DFT results

MnPdGa2 (P4/mmm); r²SCAN; density of states within about 0.2 eV of the Fermi level: 0.457 states/eV per atom; mean Fermi velocity: 4.776 10⁵ m/s; spin polarisation near the Fermi level: 21.34 %; largest spin moment on one atom: 3.047 μB
PtAg2Cu4 (R3m), (11-20) surface, 6.8 Å film; rev-vdW-DF2 (remark: doubtful: it includes the strain energy of another functional's geometry); surface energy: 1.6 J/m2
Ga4BP5(11-20) surface (R3m), 7.4 Å slab; HISS; ionization energy: 6.1 eV
Ga2In2S3Se (Cm); SCAN (remark: doubtful: it includes the strain energy of another functional's geometry); energy of formation: -0.7 eV/atom
Zr5S8 (R-3m), neutral S vacancy defect (3-fold site), supercell size: 26 atoms, chemical potential limit: Zr-rich; HSE (remark: doubtful: it includes the strain energy of another functional's geometry); defect formation energy: 1.2 eV
CaAgBi (P63mc), (10-10) surface, 4.2 Å film; r2SCAN+D4; ionization energy: 4.2 eV
Mg2ZnAl3Sb3Te3 (Cm); PET-OMat-S+D3(BJ) (machine-learned potential); shear modulus (Hill average): 20.89 GPa; Young's modulus (Hill average): 54.58 GPa; highest zone-centre vibration of the computed cell: 309.1 cm⁻¹; energy of mixing from ZnAlSbTe and MgAlSbTe in the R3m structure: 1.749 meV/atom; Poisson's ratio (Hill average): 0.306; longitudinal speed of sound in a polycrystal: 4.160 km/s
Ti3Se4 (P6_3/m); GFN1-xTB (tight binding); density of states within about 0.4 eV of the Fermi level: 2.852 states/eV per atom
InSb3S6 (Cmc2_1), two-dimensional (2D) nanosheet, 2 layers thick; sX-LDA; theoretical smallest direct gap: 1.713 eV
Ni3Cu2Al (P-3m1), (0001) surface, 12.3 Å film; r2SCAN+rVV10; work function: 5.0 eV
Sb2Te5 (C2/m), two-dimensional (2D) nanosheet, number of layers: 1; rVV10; mean distance to the nearest neighbour: 2.923 Å; height between the outermost atoms: 4.431 Å; lattice constant a: 4.189 Å; lattice constant b: 19.28 Å
Ti3Ge (Pm-3n), Sb substituting for Ge, substituted fraction x = 1/8; HSE; density of states within about 0.4 eV of the Fermi level: 1.013 states/eV per atom